{"formula": "(10-10)-oriented ZrTa2 surface", "sg": "P6_3/mmc", "case": "t_film = 9.6 Å", "xc": "r2SCAN", "mean nearest-neighbor separation [angstrom]": 2.843, "film thickness t from the outermost nuclear positions [angstrom]": 7.921, "shortest nearest-neighbor distance [angstrom]": 2.597}
{"formula": "(101)-oriented LaTeSe2O surface", "sg": "P4/nmm", "case": "t_film = 7.9 Å", "xc": "r2SCAN", "mean nearest-neighbor separation [angstrom]": 2.494, "film thickness t from the outermost nuclear positions [angstrom]": 6.398, "shortest nearest-neighbor distance [angstrom]": 2.203}
{"formula": "(101)-oriented MoCo3Al2 surface", "sg": "P4/mmm", "case": "t_film = 10.5 Å", "xc": "r2SCAN", "mean nearest-neighbor separation [angstrom]": 2.414, "film thickness t from the outermost nuclear positions [angstrom]": 9.671, "shortest nearest-neighbor distance [angstrom]": 2.364}
{"formula": "(100)-oriented Sr2MgRhO6 surface", "sg": "I4/m", "case": "t_film = 5.5 Å", "xc": "r2SCAN", "remark": "not the ground state", "mean nearest-neighbor separation [angstrom]": 1.998, "film thickness t from the outermost nuclear positions [angstrom]": 4.800, "shortest nearest-neighbor distance [angstrom]": 1.849}
{"formula": "(100)-oriented Cd2Hg2ZnS5 surface", "sg": "I-4m2", "case": "t_film = 4.0 Å", "xc": "HSE06", "mean nearest-neighbor separation [angstrom]": 2.403, "film thickness t from the outermost nuclear positions [angstrom]": 3.405, "shortest nearest-neighbor distance [angstrom]": 2.261}
{"formula": "Ca3Mg3In2Ga", "case": "(10-10) film, ~14 Å thick, indexed on the ordered crystal's axes, outermost Ca replaced by Li", "xc": "PBEsol", "mean nearest-neighbor separation [angstrom]": 2.938, "thickness excluding van der Waals radii [angstrom]": 11.20, "nearest-neighbour distance from a substitution site to the rest of the slab [angstrom]": 2.785}
{"formula": "LaIn", "case": "(110) film, thickness ~14 Å, Ga replacing the outermost In atoms", "xc": "PBEsol", "mean nearest-neighbor separation [angstrom]": 3.303, "thickness excluding van der Waals radii [angstrom]": 11.07, "nearest-neighbour distance from a substitution site to the rest of the slab [angstrom]": 3.220}
{"formula": "(001)-oriented BaPd4Ge4 surface", "sg": "I4/m", "case": "t_film = 7.2 Å", "xc": "r2SCAN", "mean nearest-neighbor separation [angstrom]": 2.554, "film thickness t from the outermost nuclear positions [angstrom]": 5.183, "shortest nearest-neighbor distance [angstrom]": 2.412}
{"formula": "(101)-oriented Sc3Cu2Al surface", "sg": "P4/mmm", "case": "t_film = 12.3 Å", "xc": "r2SCAN", "mean nearest-neighbor separation [angstrom]": 2.721, "film thickness t from the outermost nuclear positions [angstrom]": 10.99, "shortest nearest-neighbor distance [angstrom]": 2.596}
{"formula": "Ti2TaMo2", "sg": "R-3m", "case": "(0001) surface, 13.9 Å film", "xc": "r2SCAN", "mean nearest-neighbor separation [angstrom]": 2.644, "film thickness t from the outermost nuclear positions [angstrom]": 12.52, "shortest nearest-neighbor distance [angstrom]": 2.576}
{"formula": "gallium sesquisulfide", "sg": "Cmc2_1", "case": "sheet, number of layers: 1", "xc": "HSE06+D3", "mean nearest-neighbor separation [angstrom]": 2.284, "thickness excluding van der Waals radii [angstrom]": 6.807, "cell parameter a [angstrom]": 3.621, "unit-cell parameter b [angstrom]": 5.923}
{"formula": "(010)-oriented Cu2ZnSiO4 surface", "sg": "C2/m", "case": "t_film = 5.6 Å", "xc": "HSE06", "mean nearest-neighbor separation [angstrom]": 1.748, "film thickness t from the outermost nuclear positions [angstrom]": 5.743, "shortest nearest-neighbor distance [angstrom]": 1.648}
{"formula": "Ta5Ru", "sg": "C2/m", "case": "(100) surface, 19.4 Å film", "xc": "r2SCAN", "mean nearest-neighbor separation [angstrom]": 2.746, "film thickness t from the outermost nuclear positions [angstrom]": 17.60, "shortest nearest-neighbor distance [angstrom]": 2.631}
{"formula": "(110)-oriented Ni4ZnAl3 surface", "sg": "P4/mmm", "case": "t_film = 6.1 Å", "xc": "r2SCAN", "mean nearest-neighbor separation [angstrom]": 2.420, "film thickness t from the outermost nuclear positions [angstrom]": 4.226, "shortest nearest-neighbor distance [angstrom]": 2.348}
{"formula": "(100)-oriented TiPt3 surface", "sg": "I4/mmm", "case": "t_film = 7.8 Å", "xc": "r2SCAN", "mean nearest-neighbor separation [angstrom]": 2.648, "film thickness t from the outermost nuclear positions [angstrom]": 5.896, "shortest nearest-neighbor distance [angstrom]": 2.597}
{"formula": "(101)-oriented BeAg2I4 surface", "sg": "I-42m", "case": "t_film = 11.2 Å", "xc": "HSE06", "mean nearest-neighbor separation [angstrom]": 2.517, "film thickness t from the outermost nuclear positions [angstrom]": 9.710, "shortest nearest-neighbor distance [angstrom]": 2.368}
{"formula": "SrPd5Bi2", "case": "(001) film, ~12 Å thick, indexed on the ordered crystal's axes, outermost Bi replaced by As", "xc": "PBEsol", "mean nearest-neighbor separation [angstrom]": 2.651, "thickness excluding van der Waals radii [angstrom]": 10.37, "nearest-neighbour distance from a substitution site to the rest of the slab [angstrom]": 2.332}
{"formula": "(110)-oriented cobalt(II) chromate surface", "sg": "Cmcm", "case": "t_film = 4.5 Å", "xc": "HSE06", "mean nearest-neighbor separation [angstrom]": 1.703, "film thickness t from the outermost nuclear positions [angstrom]": 3.211, "shortest nearest-neighbor distance [angstrom]": 1.587}
{"formula": "(100)-oriented perovskite erbium chromite surface", "case": "t_film = 5.5 Å", "xc": "PBEsol", "mean nearest-neighbor separation [angstrom]": 1.932, "film thickness t from the outermost nuclear positions [angstrom]": 4.613, "shortest nearest-neighbor distance [angstrom]": 1.830}
{"formula": "GaAl2P3", "sg": "Cmc21", "case": "(010) surface, 10.0 Å film", "xc": "HSE06", "mean nearest-neighbor separation [angstrom]": 2.317, "film thickness t from the outermost nuclear positions [angstrom]": 8.182, "shortest nearest-neighbor distance [angstrom]": 2.246}
{"formula": "(110)-oriented B2 MgTb surface", "case": "t_film = 8.0 Å", "xc": "PBEsol", "mean nearest-neighbor separation [angstrom]": 3.227, "film thickness t from the outermost nuclear positions [angstrom]": 5.319, "shortest nearest-neighbor distance [angstrom]": 3.197}
{"formula": "(110)-oriented HfRhCuAl surface", "sg": "F-43m", "case": "t_film = 6.6 Å", "xc": "r2SCAN", "mean nearest-neighbor separation [angstrom]": 2.607, "film thickness t from the outermost nuclear positions [angstrom]": 4.497, "shortest nearest-neighbor distance [angstrom]": 2.561}
{"formula": "(0001)-oriented cobalt surface", "sg": "P6/mmm", "case": "t_film = 8.0 Å", "xc": "PBEsol", "mean nearest-neighbor separation [angstrom]": 2.259, "film thickness t from the outermost nuclear positions [angstrom]": 6.894, "shortest nearest-neighbor distance [angstrom]": 2.253}
{"formula": "(110)-oriented barium pyrovanadate surface", "sg": "C2/m", "case": "t_film = 18.5 Å", "xc": "HSE06", "mean nearest-neighbor separation [angstrom]": 1.852, "film thickness t from the outermost nuclear positions [angstrom]": 16.37, "shortest nearest-neighbor distance [angstrom]": 1.659}